Simulation summary

We ran DFT-HSE06 on the calcium indium gallium nitride Ca2InGaN2 (space group P4mm) and found that its N(E) within ~0.2 eV of EF is 0.108 states/eV per atom.